crystal; case; functional; remark; Fermi-referenced Cu 2p3/2 XPS binding energy calibrated to a single measured peak [eV]; binding energy offset of the copper 2p3/2 photoemission peak from the substrate's own peak [eV]; initial-state contribution to the Cu 2p3/2 core-level shift relative to the substrate peak [eV]; final-state (screening) contribution to the Cu 2p3/2 binding energy shift from the substrate line [eV]
bare Cu(111); "surface Cu atom (bonded to H and 9 Cu; level with the adsorbate-free surface's top heavy atom; one of 2 alike) beside reacted AlH3(NMe3) (split into C3H11AlN (on Cu) and H (on Cu)), coverage 1.14 per nm²"; r2SCAN ΔSCF on r2SCAN+rVV10 geometries; "its lab check passed, but had no case like this; other products may be lower"; 932.73; -0.08; -0.17; 0.09